Computed values

- α-cristobalite SiO2(101) with 4.9 single silanols per nm², band of the rock of CH3 bonded to Si (mixed with the antisymmetric Si-C stretch of CH3 bonded to Si; the 2nd highest in wavenumber of 3 such; 2 modes per cell) at the reacting site before the step O-SiMe3* + AlMe2(OiPr) → O-AlMe(OiPr)* + SiMe4 (earlier: SiMe3(NMe2) binds at O-H and loses NMe2 as HNMe2), 1.6 nm² cell: rev-vdW-DF2 (remark: such values missed their lab check in r2SCAN+rVV10) intensity-weighted mean harmonic frequency 748 cm-1